1. bare wurtzite ZnO(10-10), adsorbed product of the step SiH(NMe2)3 → SiH(NMe2)2* + NMe2*, coverage 0.75 per nm²: r2SCAN on r2SCAN+rVV10 geometries (remark: the product may have lower forms) vacuum level with the adsorbate relative to that of the adsorbate-free surface -1.12 eV
2. hydroxylated monoclinic HfO2(001), with 7.6 bridging OH per nm², intact adsorbed MeOH, coverage 0.95 per nm²: r2SCAN on r2SCAN+rVV10 geometries vacuum level with the adsorbate relative to that of the adsorbate-free surface -0.54 eV
3. amorphous Si3N4 with 4.3 F and 4.3 NH per nm², intact adsorbed AlMe3, coverage 0.86 per nm²: r2SCAN on r2SCAN+rVV10 geometries (remark: one small patch, and a learned potential made the glass; the surface is metastable, as it has a lower form) vacuum level with the adsorbate relative to that of the adsorbate-free surface 0.95 eV
4. OH-terminated α-cristobalite SiO2(101) bearing 4.9 single Si–OH groups per square nanometer, intact adsorbed SiH2(NMe2)2, coverage = 0.61/nm2: r2SCAN on r2SCAN+rVV10 geometries vacuum level with the adsorbate relative to that of the adsorbate-free surface -0.83 eV